First-principles data

We ran scalar-relativistic r2SCAN on an isolated pair of neutral Ca and Co atoms (lowest electronic state found, classical scattering by the repulsive part of the potential, by centre-of-mass energy) (remark: not checked against measurements) and found that its transport cross section at 100 eV is 2.92 Å², its transport cross section at 300 eV is 1.80 Å², its transport cross section at 1000 eV is 0.986 Å² and its transport cross section at 3000 eV is 0.483 Å².
We ran HSE06 + transition-state theory with a kT/h prefactor on the •Ga≡N3 defect near the interface of SiO2 on polar-face Al0.25Ga0.75N (0.6 Å into the Al0.25Ga0.75N from interface 1, the metal face, (0001), of Al0.25Ga0.75N against SiO2, total charge 0, reaction: Ga• + HCl → Ga-Cl + H) (remark: one path at one site in one model; the released atom ends up bonded, not free; an end point may not be fully relaxed; may include a change elsewhere in the stack; more than one step, with one saddle converged; not checked against measurements) and found that its log10(k_rev/s⁻¹) with zero-point energy correction at 125 °C is 2.9 and its log10(k_rev/s⁻¹) with zero-point energy correction at 400 °C is 7.2.
When H-decorated O vacancy near the interface of amorphous Al2O3 on amorphous InGaZnO4 (2.0 Å into the amorphous Al2O3 from interface 1) is calculated with HISS (remark: one site in one model; one charge is only metastable; the passivant doesn't stay bonded at the defect; includes a wider rearrangement of the stack; its depth differs with its charge; the same calculation in HSE06 missed its lab check), the trap energy ET − EV for the +3/+2 transition, with respect to the a-InGaZnO4 valence band is 5.41 eV and the trap energy ET − EV for the +3/+1 transition, with respect to the a-InGaZnO4 valence band is 3.89 eV.
We ran harmonic transition-state theory on RPBE//rev-vdW-DF2 on the Langmuir–Hinshelwood step H2* + O* → OH* + H* on the (0001) surface of Ru precovered with 11.8 O per nm² (1.02 nm² cell) (remark: a stray imaginary mode, so a lower structure may lie near) and found that its common logarithm of the rate constant of the forward reaction in s⁻¹ per site, at 200 °C and unit coverages is -2.4, its common logarithm of the rate constant of the forward reaction in s⁻¹ per site, at 300 °C and unit coverages is -0.3 and its common logarithm of the rate constant of the forward reaction in s⁻¹ per site, at 400 °C and unit coverages is 1.1.
When the F⁻ pathway for Si–O cleavage of the SiO_xN_y model cluster SiF3-OSi(NH2)3 in water (3 further explicit waters, etchant at 1 mol/L, associative path) is calculated with ωB97M-V/C-PCM//B3LYP-D4 (remark: this method missed its lab check), the free energy of the pre-reaction complex with respect to the isolated reactants at 25 °C is 39.8 kJ/mol, the relative free energy ΔG of the adduct IM1 at 25 °C (separated reactants taken as zero) is -21.4 kJ/mol, the Gibbs energy of the Si–O bond-forming transition state (TS2) at 25 °C measured from the reactants at infinite separation is -1.1 kJ/mol, the Gibbs free energy of the second intermediate (adduct) relative to the separated reactants at 25 °C is -17.8 kJ/mol, the free energy of the third activated complex (H transfer) relative to the sum of the individual reactant free energies at 25 °C is -11.9 kJ/mol and the Int3 adduct free energy vs. free reactants (25 °C) is -31.8 kJ/mol.
We ran HSE06 + Boltzmann transport with a constant mean free path on LaRuSi3 (I4mm) (r2SCAN structure) (remark: the same calculation in r2SCAN missed its lab check) and found that its 295 K ordinary Hall coeff. (low field, B along a, − for electrons, + for holes) is 1.02 ×10⁻¹⁰ m³/C, its weak-field ordinary Hall constant at 295 K for a c-axis field (positive if hole-like) is 1.84 ×10⁻¹⁰ m³/C and its ordinary Hall coefficient R0 in the weak-field limit at 295 K, averaged over directions (negative for electron-like carriers) is 1.30 ×10⁻¹⁰ m³/C.
We ran rev-vdW-DF2//r2SCAN+rVV10 on the reaction H* + H* → H2(g) (recombinative desorption) at two neighbouring rebonded atoms at a step's foot (Ge-H and Ge-H) on stepped Si(001)-2x1:H surface, SB steps, rebonded edge structure (4.73 nm² cell) (remark: not checked against measurements; its electronic state is in doubt) and found that its reaction energy, final state = products on the surface before desorption is 1.37 eV and its E_des (product) is 0.13 eV.
When an In atom (bonded to 5 O; to 4 O without the defect; 2.61 Å from the defect) at an O vacancy holding two H (charge +2; as one H on metal and a hydroxyl; the missing O was bonded to 3 In and 1 Zn; nearest metals In at 2.1 Å, In at 2.1 Å, In at 2.6 Å, Zn at 2.7 Å and Ga at 3.2 Å) in InGaZnO4 (amorphous, quench rate = 3 K/ps) is calculated with HSE06 on r2SCAN geometries (remark: such values missed their lab check, which had only other elements; a learned potential made the glass), the ¹¹⁵In quadrupolar coupling constant C_Q is -379 MHz.